First-principles data

According to PET-OMAD-S (machine-learned potential), CsCuC$_{2}$ (P4$_{2}$/mmc, no. 131) (+0.75% strain applied along the [110] axis) has a volume of 27 Å³ per atom.
At the HISS+SOC level, Be$_{3}$ZnSeTe$_{3}$ (Pm, no. 6) shows a volume of 22 Å³ per atom.